r2SCAN run on a-InGaZnO4 obtained at a quenching rate of 3 K ps⁻¹, Zn atom (neighbours O at 1.92, 1.96, 1.99 and 2.20 Å; H at 1.68 Å; nearest metal Ga at 2.99 Å; 1.68 Å from the defect) at interstitial H (charge 0; as H on metal; nearest metals Zn at 1.7 Å, Ga at 2.1 Å, Ga at 2.6 Å, In at 2.9 Å and In at 3.3 Å) (remark: a learned potential made the glass; the structure isn't a minimum in HSE06; this form is never the stable one in HSE06) finished: net s spin on the atom (in its PAW sphere) = -0.014 electrons, net p spin on the atom (in its PAW sphere) = -0.004 electrons, net d spin on the atom (in its PAW sphere) = 0.108 electrons